DFT (PBEsol) run on PdK2S2 in Cmc21 finished: theoretical band gap Eg = 1.12 eV
DFT (PBEsol) run on Ga2Ni12WTa in I4/mmm finished: ΔEf = -0.32 eV atom⁻¹
DFT (PBEsol) run on IrCo7Ti8 in I4/mmm, pressurized to 8 GPa finished: density of states within about 0.4 eV of the Fermi energy = 1.101 states/eV per atom, spin polarization around the Fermi energy = 9.92 %, highest spin magnetic moment among all atomic sites = 0.962 μ_B
DFT (PBEsol) run on VNbTi2O8 in P2/m finished: average volume per atom = 10.6 Å³ per atom
hybrid DFT (HSE06) run on AgCuAsO3 in Pc finished: electron effective mass m* = 1.87 mₑ
r2SCAN+D3(BJ) run on MoWNbS6 in P3m1 finished: a = 3.224 Å, c-axis length = 18.24 Å, D_calc = 5.714 g/cm^3, average distance from each atom to its closest neighbor = 2.425 Å, minimum first-shell coordination distance d_min of S = 2.412 Å, distance from S to its farthest first-shell neighbor = 2.447 Å
PBEsol+DMFT run on Ba3SrFe2Se9 in P3m1, at 6 GPa (remark: not the ground state) finished: long-time d-shell moment in the paramagnet (maximum over sites) = 2.179 μ_B, largest equal-time local magnetic moment of any d shell = 2.493 μ_B
DFT (LDA) run on CH7P7S4 in Pc (remark: doubtful: it includes the strain energy of another functional's geometry) finished: ΔEf = 0.06 eV atom⁻¹
PET-OMat-S (machine-learned potential) run on alpha-silver antimony sulfide in C2/c, initial space group Cc finished: ΔEf = -0.20 eV atom⁻¹; vs measured: AgSbS2 (phase not stated): formation enthalpy -103 kJ/mol (298 K, EMF)
BEEF-vdW run on Pt4NiAg in P4/mmm, spins alternating (001) planes finished: magnetic moment per atom = 0.00 μ_B/atom
hybrid DFT (HSE06) run on RuTl2Cl2Br4 in C2/m (remark: doubtful: it includes the strain energy of another functional's geometry) finished: ΔEf = -0.79 eV atom⁻¹
r2SCAN+rVV10 run on ScSb3Se6 in R3m, R3m atomic arrangement with 17% mixed pairs finished: average volume per atom = 26.5 Å³ per atom
DFT (r2SCAN) run on SnCaN2 in Pmmn finished: electron effective mass m* = 0.22 mₑ
DFT (PBEsol) run on PdKCsSi2 in P-6m2 finished: D_calc = 2.804 g/cm^3, average distance from each atom to its closest neighbor = 2.687 Å, a = 5.853 Å, c-axis length = 6.680 Å, ⟨dNN⟩ (K site, 6-fold coordination) = 3.541 Å
hybrid DFT (HSE06) run on ZrSrTeO6 in P312 finished: electron effective mass m* = 0.56 mₑ
MACE-MPA-0 (machine-learned potential) run on Ba4SiGe3 in Cm, +0.8% [010] uniaxial strain finished: average volume per atom = 33.3 Å³ per atom
GAM run on FeS2I in C2/m finished: density of states within about 0.4 eV of the Fermi energy = 0.889 states/eV per atom, highest spin magnetic moment among all atomic sites = 1.200 μ_B
DFT (PBEsol) run on TlRhTaLi in F-43m finished: average volume per atom = 15.8 Å³ per atom
DFT (r2SCAN) run on Ti3Zr2Ge4 in P21/c, biaxially strained by +1.6% in the (001) plane finished: density of states within about 0.4 eV of the Fermi energy = 0.590 states/eV per atom, E_strain = 7.767 meV atom⁻¹, mean in-plane stress σ∥ (positive = tensile) = 4.582 GPa
r2SCANh run on InLaCa2S4 in Imma, Imma atomic arrangement with 46% mixed pairs (remark: doubtful: it includes the strain energy of another functional's geometry) finished: energy relative to the P2/m ordering = 0.002 meV atom⁻¹
MACE-MPA-0 (machine-learned potential) run on Hf4AlC3 in P63/mmc, +1% biaxial strain in the (11-20) plane, other dimensions held finished: E_strain = 4.352 meV atom⁻¹, mean in-plane stress σ∥ (positive = tensile) = 4.680 GPa
DFT (r2SCAN) run on SnGeSi4N8 in I-4 finished: aggregate shear-wave velocity VS = 5.175 km s⁻¹, ΘD (elastic) = 779.6 K
DFT (LDA) run on Ta2WVS8 in Imm2, at 1.5 GPa finished: density of states within about 0.4 eV of the Fermi energy = 0.561 states/eV per atom
DFT (PBEsol) run on Ni5PdIn9 in P31m finished: ΔEf = -0.24 eV atom⁻¹
PET-OMat-S (machine-learned potential) run on Mn3MgTe4 in P-43m (remark: not the ground state) finished: compression modulus = 38 GPa
PET-OMAD-S (machine-learned potential) run on Cd3Pb2Se5 in Imm2 finished: average volume per atom = 31.5 Å³ per atom
MACE-MPA-0 (machine-learned potential) run on V2FeNi5 in Cmmm finished: compression modulus = 206 GPa
DFT (LDA) run on SnS2 in R-3m, on the lattice of SnSe2 finished: theoretical minimum direct band gap = 1.037 eV; vs measured: unstrained SnS2 (CdI2 type (C6), P-3m1): smallest direct gap 2.88 eV (direct transition, optical absorption)
DFT (PBEsol) run on Al3Ga2P5 in R3m, +3.6% [11-20] uniaxial strain finished: average volume per atom = 20.7 Å³ per atom
DFT (PBEsol) run on PrRbSe2 in R-3m, pressurized to 1 GPa finished: volume strain εV = -2.657 %
DFT (PBEsol) run on CaInAlSe4 in I-4, -2% biaxial strain in the (100) plane finished: electron effective mass m* = 0.24 mₑ
GFN1-xTB (tight binding) run on WNb2TaS8 in Imm2 (remark: doubtful: it relaxed to a cell whose proportions differ from the given one's by over 8%) finished: average volume per atom = 15.9 Å³ per atom